Simulation summary

β-Si3N4 [P63/m], Mg on Si's site next to O on N's site, charge 0, spin 1/2, on the N site with 3 Si at a mean 1.74 Å, about C1 symmetry, nucleus: N with 2 Si at 1.74 Å and 1 Mg at 2.00 Å, with the most spin
functional: r²SCAN on HSE06 geometries
remark: in a test radical the isotropic part was over 25% off the all-electron value
a$_{iso}$(¹⁴N): 42.5 MHz
nitrogen-14 anisotropic hyperfine parameter (A∥ − a)/2: 33.8 MHz

wurtzite GaN [P63mc], Al on Ga's site next to interstitial N, charge +1, spin 1, about Cs symmetry, nucleus: N with 1 N at 1.26 Å, 1 Al at 1.90 Å and 1 Ga at 1.98 Å, part of the defect, 1.26 Å from the atom with the most spin
functional: PBEsol on HSE06 geometries
a$_{iso}$(¹⁴N): 5.04 MHz
nitrogen-14 anisotropic hyperfine parameter (A∥ − a)/2: 10.2 MHz
¹⁴N NQCC: -0.53 MHz
spin-up minus spin-down electron count in the atom's Voronoi cell: 0.748 electrons